Computed values

compound	symmetry	case	method	remark	vacuum work function [eV]
ZrTa2	#194	(10-10) slab, 9.6 Å thin film	MVS	-	3.9
Ta2Nb5	#166	(0001) slab, 6.6 Å thin film	HSE06 hybrid DFT	-	3.7
Sc2SbSe	#62	(001) slab, 20.2 Å thin film	DFT-LDA	-	2.6
HfMoSn2Se8	#12	2D sheet, 1L	rVV10	not the ground state	5.8
Mg5Y	#123	(101) slab, 16.7 Å thin film	HISS	-	3.6
Ti6Ni7	#166	(10-11) slab, 12.1 Å thin film	GGA-PBEsol	-	4.1
NbW	-	film with its surfaces parallel to the (010) planes, approximately 11 Å thick, {100} in cubic notation, with molybdenum replacing the outermost tungsten	r2SCAN meta-GGA	-	3.9
Mn3Fe	-	film with its surfaces parallel to the (0001) planes, t_film ≈ 12 Å, surface ∥ parent {0001}_hex, Co replacing the outermost Fe	r2SCAN meta-GGA	-	5.0
LaRuSn	#12	(001) slab, 5.0 Å thin film	r2SCAN meta-GGA	-	2.7
Zr2PtGe	-	film with its surfaces parallel to the (010) planes, thickness ≈ 8 Å, indices referred to the ordered cell, Ag substituted for the outermost Pt	HISS	-	3.7
LaRuGe3	I4mm	(100) surface, 4.4 Å film	GGA-PBEsol	-	4.2
SrCuMnSe3	Cmcm	(110) surface, 7.5 Å film	r2SCAN meta-GGA	-	4.5
Mg2Ag2In	-	film with its surfaces parallel to the (100) planes, thickness ≈ 8 Å, indices referred to the ordered cell, Cu substituted for the outermost Ag	HSE06 hybrid DFT	-	3.8
ScPd4Au5	#2	(001) slab, 12.1 Å thin film	GGA-PBEsol	-	5.1
RbMo3Se3	#176	(0001) slab, 11.2 Å thin film	r²SCAN+D3(BJ)-ATM	-	4.3
Y2Pd6B	#166	(0001) slab, 13.9 Å thin film	HSE06 hybrid DFT	-	4.3